HSE06 with spin-orbit coupling where it matters, over all directions run on PoO(TeO3) [Ima2, #46] finished: conduction-band effective mass = 0.66 mₑ